{"compound": "In2PAs", "space_group": "P4/mmm", "method": "GFN1-xTB (tight binding)", "lowest optical phonon at the zone centre (negative if imaginary) [cm⁻¹]": 11.30}
{"compound": "Ti8V3CrIr4", "space_group": "Pm-3m", "method": "OFR2", "net magnetic moment [μB per atom]": 0.40}
{"compound": "RbIn2GaI4", "space_group": "P2/m", "method": "r²SCAN", "shear modulus (Hill average) [GPa]": 6.02, "Young's modulus (Hill average) [GPa]": 15.91, "Poisson's ratio (Hill average)": 0.322, "longitudinal speed of sound in a polycrystal [km/s]": 2.307, "transverse speed of sound in a polycrystal [km/s]": 1.183}
{"compound": "Ni3AuCu2Sn2", "space_group": "Amm2", "system": "uniaxially strained by +1% along [001]", "method": "r²SCAN", "longest distance from Cu to its first shell of neighbours [Å]": 3.099, "mean transverse strain [%]": -0.351}
{"compound": "Ta5WV4", "space_group": "P4/mmm", "method": "HISS", "calculated band gap [eV]": 0.00}
{"compound": "RbY2TlSe4", "space_group": "P-6m2", "system": "biaxially strained by -1% in the (11-20) plane", "method": "HSE", "calculated smallest direct gap [eV]": 3.329, "energy relative to the unstrained cell [meV/atom]": 1.568, "mean in-plane stress, positive in tension [GPa]": -0.807}
{"compound": "Ba3Sr3Ir3Al2Ga", "space_group": "Cm", "system": "uniaxially strained by -1.6% along [010]", "method": "r2SCAN+D3(BJ)-ATM+SOC", "calculated band gap [eV]": 0.00}
{"compound": "NbPt2Al5", "space_group": "I4/mmm", "method": "r²SCAN", "volume [Å³ per atom]": 15.3}